{"formula": "orthorhombic CuGeO3", "sg": "Pmma", "case": "300 K", "xc": "r²SCAN+rVV10", "cubic anharmonicity of the forces at classical thermal amplitudes as a percentage of the harmonic term": 16, "four-phonon percentage of the total scattering rate of heat-carrying phonons": 15, "tunnelling contribution as a percentage of thermal conductivity": 2}
{"formula": "Sn2TeAt2", "sg": "R-3m", "case": "at 300 K", "xc": "r²SCAN+rVV10", "cubic anharmonicity of the forces at classical thermal amplitudes as a percentage of the harmonic term": 26, "four-phonon percentage of the total scattering rate of heat-carrying phonons": 12, "tunnelling contribution as a percentage of thermal conductivity": 13}